Computed values

crystal & space group & system & functional & remark & result \\
\hline
3C-SiC & - & substitutional Au impurity at the Si site, net spin 2 μB at charge -1 and 1 μB at charge -2 & DD-r2SCAN & the spin is unsure; such values missed their lab check & PL band width W(0 K) for hole capture by the -2 state 0.30 eV \\
alpha-Al₂O₃ & R-3c, #167 & substitutional Ta impurity at the Al site, net spin 1 μB at charge -3 and 0 μB at charge -4, in a metastable form at charge -3 & HISS & one charge is never the lowest (negative U); an unsure charge correction; such values missed their lab check & PL band width W(0 K) for hole capture by the -4 state 0.66 eV \\
monoclinic HfO2 & P21/c & W on Hf's site next to a vacancy of O, on the O site with 3 Hf neighbours at a mean 2.08 Å, net spin 1 μB at charge +3 and 2 μB at charge +2 & DD-r2SCAN & the spin is unsure; the pair isn't bound at some charges; the host also self-traps holes; such values missed their lab check & PL band width W(0 K) for hole capture by the +2 state 0.55 eV \\